Calculated properties

With HSE06 hybrid DFT, we obtain for MnFe8Pt3 (Pmmm) (remark: not the ground state; doubtful: it relaxed to a cell whose proportions differ from the given one's by over 8%) a volume of 13.9 Å³ per atom.
Calculations on CrPt6Mn (P4/mmm) with PET-OMat-S (machine-learned potential) yield a volume of 15.0 Å³ per atom.
With HSE06 hybrid DFT, we obtain for Sr4AgAu2Bi (R-3m) a volume of 31.8 Å³ per atom.
With PET-OMat-S (machine-learned potential), we obtain for ZrPdAuPb (F-43m) a volume of 20.3 Å³ per atom.